Simulation summary

The (10-11) face of ilmenite-type ZnSnO<sub>3</sub> in R-3 (17.5 Å thick layer) was studied in vdW-DF-C09 (remark: doubtful: it includes the strain energy of another functional's geometry), where its specific surface energy equals 2.08 J m-2.
The (110) face of tetragonal Ta<sub>5</sub>Mo in P4/mmm (4.6 Å thick layer) was studied in EAM (force field), where its specific surface energy equals 2.00 J m-2.
Within PBEsol, neutral antisite titanium on the copper sublattice (TiCu) in tetragonal TiMoCu in P4/nmm (supercell size: 24 atoms) is found to have an average DOS within approximately ±0.4 eV of the Fermi level of 0.782 states/eV per atom.
A 2D sheet of monoclinic HfZrS<sub>2</sub>Se<sub>2</sub> in C2/m (layer count 5) was studied in HSE03, where its calculated min. direct gap equals 1.286 eV and its orientationally averaged effective hole mass (harmonic average) equals 0.241 m_0.